First-principles data

r2SCAN on r2SCAN+rVV10 geometries gives a surface Ru atom (bonded to 9 Ru, and to N of the adsorbate; 1.1 Å below the adsorbate-free surface's top heavy atom) beside intact adsorbed HNMe2 on Ru(0001), with a quarter layer of O in hcp hollows (2×2) (coverage 0.99 per nm²) a Bader charge of Ru (ground state) of 0.12 e and a Bader charge of Ru (with the core hole, counting its charge) of -0.17 e.